Calculated properties

crystal & system & method & remark & infrared intensity (per cell, field normal to the surface) [km/mol] \\
\hline
(2×1) Si(001) with H termination everywhere else & band of the symmetric B-H stretch of BH2 bonded to two Si (one mode per cell) at the reacting site after the step B2H6(g) → BH3* + BH3(g) (at the two atoms of one dimer (bare Si and bare Si)), in-plane cell area of 2.4 nm² & rev-vdW-DF2 & not checked against measurements; the product may have lower forms & 20 \\
amorphous SiO2 surface carrying 4.1 × 10¹⁴ OH/cm² & band of the umbrella of CH3 bonded to N (2 modes per cell) at the reacting site after the step O-H* + SiMe3(NMe2) → O-SiMe2(NMe2)* + CH4, in-plane cell area of 1.5 nm² & rev-vdW-DF2 & not checked against measurements; one small patch, and a learned potential made the glass; the product may have lower forms & 0.3 \\
β-Si3N4(0001) with 6.0 NH2 and 6.0 NH per nm² & band of the rock of NH2 bonded to two Si (one mode per cell) at the reacting site after the step N-H* + MoF6 → N-MoF5* + HF, 1.5 nm² cell & rev-vdW-DF2 & not checked against measurements; the product may have lower forms; less sure, as it couples to atoms that were held & 1.4 \\